DFT results

At the r2SCAN+U level, monoclinic V$_{4}$Ni$_{2}$O$_{9}$ (Cc, No. 9) shows a shear modulus μ of 89 GPa and an E of 234 GPa.

At the r2SCAN level, tetragonal SnBaP (P4/nmm, No. 129) shows a shear modulus μ of 14 GPa and an E of 38 GPa.

According to r2SCAN+rVV10, Hg8Cd7NbTe8Se8 (P1) has a shear modulus μ of 11 GPa and an E of 31 GPa.

At the r2SCAN level, orthorhombic Tl$_{2}$GeO$_{3}$ (Cmc2$_{1}$, No. 36) shows a shear modulus μ of 14 GPa and an E of 33 GPa.

At the LDA level, rocksalt ZrC (Fm-3m, No. 225) shows a shear modulus μ of 177 GPa and an E of 428 GPa. In the lab, it shows a shear modulus of 170 GPa (cubic, 293 K, polycrystal average from single-crystal data) and a Young's modulus of 407 GPa (cubic, polycrystal, 293 K).

According to r2SCAN, tetragonal RhMn$_{2}$ (I4/mmm, No. 139) has a shear modulus μ of 72 GPa and an E of 184 GPa.

According to PBEsol, orthorhombic Hf$_{3}$B$_{4}$ (Immm, No. 71) has a shear modulus μ of 197 GPa and an E of 456 GPa.

At the r2SCAN+U level, quadruple perovskite Cr$_{4}$Mn$_{3}$LaO$_{12}$ shows a shear modulus μ of 114 GPa and an E of 290 GPa.

According to r2SCAN, cubic VTi$_{7}$N$_{8}$ (Fm-3m, No. 225) has a shear modulus μ of 202 GPa and an E of 491 GPa.

According to PBEsol, orthorhombic CuSi (Immm, No. 71) has a shear modulus μ of 54 GPa and an E of 143 GPa.

At the r2SCAN+rVV10 level, ScRu2Sn (Fm-3m) shows a shear modulus μ of 93 GPa and an E of 240 GPa.

According to r2SCAN+rVV10, DyBiSe3 (R3m) has a shear modulus μ of 21 GPa and an E of 52 GPa.

According to r2SCAN, cubic Ti$_{4}$CN$_{3}$ (Pm-3m, No. 221) has a shear modulus μ of 211 GPa and an E of 509 GPa.

According to r2SCAN, hexagonal GaInTeSe (P-6m2, No. 187) has a shear modulus μ of 12 GPa and an E of 29 GPa.

At the r2SCAN+rVV10 level, orthorhombic Sr$_{3}$Sb$_{2}$O (Cmcm, No. 63) shows a shear modulus μ of 25 GPa and an E of 62 GPa.

According to r2SCAN, YZr2In (Cmcm) has a shear modulus μ of 30 GPa and an E of 78 GPa.

According to PBEsol, hexagonal GaY$_{2}$Te (P6$_{3}$/mmc, No. 194) has a shear modulus μ of 29 GPa and an E of 75 GPa.

At the r2SCAN level, La3Ag5Zn6 (Immm) shows a shear modulus μ of 22 GPa and an E of 59 GPa.

According to r2SCAN, triclinic Hf$_{8}$PtMg$_{15}$O$_{32}$ (P1, No. 1) has a shear modulus μ of 63 GPa and an E of 165 GPa.

At the r2SCAN level, triclinic Al$_{2}$Fe$_{3}$Mn$_{4}$ (P-1, No. 2) shows a shear modulus μ of 61 GPa and an E of 153 GPa.

At the r2SCAN level, CoSi4 (I4/mmm) shows a shear modulus μ of 100 GPa and an E of 247 GPa.

According to r2SCAN+rVV10, hexagonal Bi$_{5}$HfLa$_{3}$ (P6$_{3}$/mcm, No. 193) has a shear modulus μ of 33 GPa and an E of 84 GPa.

At the r2SCAN+U level, orthorhombic MnNdO$_{3}$ shows a shear modulus μ of 69 GPa and an E of 180 GPa.

At the r2SCAN level, ZrTi2Ge (Cmcm) shows a shear modulus μ of 72 GPa and an E of 182 GPa.